Calculated properties

the reaction Ru(C2H5)Cl3* → RuCl3* + C2H5* on Al-terminated RuAl(100) / harmonic transition-state theory on optB88-vdW//rev-vdW-DF2 (remark: the same calculation in rev-vdW-DF2 missed its lab check on barriers; a bond is so stretched that an adsorbate may be little more than its pieces) / log10(k_rev/s⁻¹) at 300 °C, per site at unit coverages: 3.0
CoCp(CO)2 adsorbed on dried amorphous SiO2, with strained, exposed Si and 1.4 free OH per nm², coverage 0.69 per nm², intact / HSE06-D3//r2SCAN+rVV10 (remark: the same calculation in r2SCAN+rVV10 missed its lab check; one small patch, and a learned potential made the glass; the surface is metastable, as it has a lower form; at best metastable, as a reacted form is lower in r2SCAN+rVV10) / energy of adsorption, negative when adsorption is favorable: -0.83 eV
HfO2 (amorphous, bare surface), butanethiol adsorbed, 1.19 nm² supercell / transition-state theory on r2SCAN+rVV10 (remark: one patch of a glass that a learned potential made) / Arrhenius activation energy of molecular desorption at 250 °C: 1.61 eV / log10 of the desorption prefactor of the molecularly adsorbed species in s⁻¹ at 250 °C: 18.3 / 150 °C rate constant for desorption as the intact molecule, as log10(k/s⁻¹): -1.0 / 250 °C rate constant for desorption as the intact molecule, as log10(k/s⁻¹): 2.7 / 350 °C rate constant for desorption as the intact molecule, as log10(k/s⁻¹): 5.2 / 450 °C rate constant for desorption as the intact molecule, as log10(k/s⁻¹): 7.0
amorphous In-Ga-Zn oxide (In:Ga:Zn = 1:1:4), O atom (bonded to 4 Zn; 2.82 Å from the defect) at an O vacancy holding one H (charge -1; as H on metal; the missing O was bonded to 4 Zn; nearest metals Zn at 1.1 Å, Zn at 1.6 Å, Zn at 2.2 Å, Zn at 3.2 Å and Zn at 3.3 Å) / r2SCAN (remark: such values missed their lab check; a learned potential made the glass; metals trap two of the electrons, and in HSE06 such forms are almost never as stable as charge +1; includes a lasting rearrangement of the glass; the sign means little, as η is near 1) / NQCC C_Q for ¹⁷O: 0.83 MHz / ηQ: 0.95
Li + Pb system (two neutral atoms in free space), head-on approach along the lowest potential curve found, at the stated c.m. energy / scalar-relativistic r2SCAN (remark: not checked against measurements; lacks spin-orbit coupling, which matters here) / minimum approach distance at an energy of 1 eV: 1.808 Å / minimum approach distance at an energy of 3 eV: 1.650 Å / minimum approach distance at an energy of 10 eV: 1.374 Å / minimum approach distance at an energy of 30 eV: 1.083 Å / minimum approach distance at an energy of 100 eV: 0.800 Å
body-centered cubic W, Li_W / RPBE (remark: the same calculation in PBEsol missed its lab check) / relaxation volume ΔV_rel: -2.9 Å³ / biaxial strain coefficient of the formation energy, (110) plane, tensile strain positive: 62 meV/% / strain coefficient of the formation energy for uniaxial stress along [100], tension positive: 24 meV/%
a-InGaO (In:Ga = 1:5), Ga atom (bonded to 4 O; 3.67 Å from the defect) at an O vacancy holding one H (charge -1; as H on metal; the missing O was bonded to 1 In and 2 Ga; nearest metals Ga at 1.9 Å, In at 2.0 Å, Ga at 2.4 Å, Ga at 3.4 Å and Ga at 3.6 Å) / LAK on r2SCAN geometries (remark: such values missed their lab check; a learned potential made the glass; metals trap two of the electrons, and in HSE06 such forms are almost never as stable as charge +1) / C_Q (e²qQ/h) of ⁷¹Ga: -15.3 MHz
ZrBr2 in R-3 / rev-vdW-DF2 (remark: not checked against measurements; has imaginary modes; open d shells are described poorly without a U) / ΔHf (from solid Zr and Br₂ gas): -1.48 eV per atom
2H-MoS2 in P63/mmc, Al on Mo's site, with the pure elements as reservoirs / HSE06 (remark: a lower state may be missing; a hybrid suits this metal reservoir poorly; not checked against measurements) / charge-state -2 formation energy (EF at the VB maximum): 4.50 eV
reaction Al(Me-amd)I2* → Al(Me-amd)I* + I* on Al-terminated θ-CuAl2(001), Me-amd: N,N'-dimethylacetamidinate / harmonic transition-state theory on r2SCAN+rVV10//rev-vdW-DF2 (remark: the same calculation in rev-vdW-DF2 missed its lab check on barriers) / lg(k_fwd/s⁻¹) at 200 °C: 10.6 / lg(k_fwd/s⁻¹) at 300 °C: 10.9 / lg(k_fwd/s⁻¹) at 400 °C: 11.2 / log10(k_rev/s⁻¹) at 300 °C, per site at unit coverages: 10.9 / common logarithm of the reaction probability per molecule striking the surface from the gas at 300 °C: 0.0
B1 MgO, H_i-V_Mg associate, charge -1, C4v symmetry, atom: the defect's H, with 1 O as neighbours / r2SCAN / highest local vibrational mode (LVM) frequency with only this atom allowed to move: 3370 1/cm / Einstein-oscillator wavenumber ν̃_E for one atom vibrating along its second-stiffest axis in an otherwise rigid lattice: 806 1/cm / ν̃_E (softest axis, all other atoms fixed): 803 1/cm
amorphous Al2O3 surface with an OH density of 7.2 nm⁻², reaction O-H* + Si(nPr)Cl3 → O-Si(nPr)Cl2* + HCl (Si(nPr)Cl3 = trichloro(propyl)silane), 1.11 nm² periodic slab, gas held at 10 Pa / transition-state theory on r2SCAN+rVV10 (remark: this method missed its lab check on sticking probabilities; includes a surface proton's move; one patch of a glass that a learned potential made; other bonds change too; the slab has a lower form) / Arrhenius activation energy Ea with the adsorbed state as initial state, T = 250 °C: 0.11 eV / lg(A/s⁻¹) for the forward reaction of the adsorbed reactant, T = 250 °C: 12.5 / common logarithm of the forward reaction rate coefficient (per second, from the adsorbed state) at 250 °C: 11.4